First-principles data

Formula, Space group, Case, experiment, Theory, Remark, Result
LaY3Hf4O14, R-3m, "(0001)-plane biaxial strain: -1.5%, cell clamped out of plane", -, DFT-HSE06, doubtful: two programs disagree under PBEsol, total energy per atom referenced to zero strain 9.013 meV atom⁻¹
ordered Hg0.75Mg0.25S0.5Se0.5, Cmm2, -, -, DFT-r2SCAN, -, G_VRH 14.57 GPa; polycrystalline Young's modulus (Hill) 40.08 GPa; νH 0.376; longitudinal sound speed in the polycrystalline material 3.343 km/s; transverse wave speed cT in a polycrystalline solid 1.493 km/s
ZrTa2Al4, I4/mmm, -, -, SG4, -, 589 nm reflectivity 53.00 %; refractive index at 589 nm 3.474; optical constant k at λ = 589 nm 3.090; refractive index at 193 nm 1.683; optical constant k at λ = 193 nm 2.823
W3Ge, Pm-3n, -, -, DFT-PBEsol, -, cell volume per atom 15.1 Å³/atom
CrFe5Al2, I4/mmm, +1.2% uniaxial deformation along [001], -, MS1, -, magnetic moment 0.55 μB per atom
ICl3, P-1, P = 1 GPa, -, DFT (LDA), doubtful, effective mass of electrons 0.56 mₑ
ordered ZnS0.4Se0.2Te0.4, Cm, -, -, DFT-PBEsol, -, computed minimum direct band gap 1.000 eV
Pb4CdTe5, P-6m2, -, -, DFT-PBEsol, -, cell volume per atom 39.8 Å³/atom
ordered Rb1.5K0.5CuAs, Pm, -, -, DFT-r2SCAN, -, computed minimum direct band gap 1.345 eV
Li2AgAsI6, R-3, -, -, DFT-HSE06, -, E_f -0.73 eV/atom
CmPd3, Pm-3m, "+3% uniaxial strain along [110], other dimensions held", -, DFT-HSE06, -, magnetic moment 0.00 μB per atom
RhIn3, Cmcm, at 4 GPa, -, DFT-r2SCAN, -, computed Eg 0.00 eV
HfTa2N, Cmc21, -, -, DFT-PBEsol, -, cell volume per atom 15.1 Å³/atom
SrTa2O6, P4/mmm, -, -, DFT-HSE06, -, B0 222 GPa
C22H14N2, P2_1/c, -, -, rVV10, -, lowest q = 0 optical phonon frequency ν_opt (minus sign if imaginary) 38.39 cm-1
Y2MnS4, Cmc2_1, NSP calculation, -, DFT-PBEsol, doubtful, energy difference ΔE with respect to the ferromagnetically initialised state 696.7 meV per Mn atom
YSi2, Fm-3m, -, "YSi2 (phase not stated): band gap = 0 eV (metallic, no gap)", HISS, -, computed Eg 0.00 eV
Zr5WZn2, I4/mmm, "(110)-plane biaxial strain: -3%, cell clamped out of plane", -, DFT-PBEsol, -, DOS within ~0.2 eV of EF 0.975 states/eV per atom; total energy per atom referenced to zero strain 27.01 meV atom⁻¹; mean in-plane stress (negative in compression) -8.281 GPa
C5H13Cl3N2Cd, P2_1, using the C5H13Cl3N2Zn cell parameters, -, HSE06+D3, -, computed Eg 5.92 eV
Mo4Cu3, Fmmm, -, -, DFT-HSE06, -, DOS within ~0.2 eV of EF 0.577 states/eV per atom
AlTeF, P-1, -, -, vdW-DF2, -, cell volume per atom 25.2 Å³/atom
Co5CuTi6, Cmmm, biaxially strained by -2% in the (100) plane, -, MACE-MPA-0 (machine-learned potential), -, total energy per atom referenced to zero strain 7.084 meV atom⁻¹; mean in-plane stress (negative in compression) -4.404 GPa
NaCl3, R-3m, "under uniaxial strain of +1% in the [1-100] direction, other dimensions fixed", -, vdW-DF-cx, -, effective mass of electrons 0.73 mₑ
BaCdAsF, P4/nmm, +1.5% uniaxial deformation along [001], -, DFT-PBEsol, -, lowest q = 0 optical phonon frequency ν_opt (minus sign if imaginary) 57.09 cm-1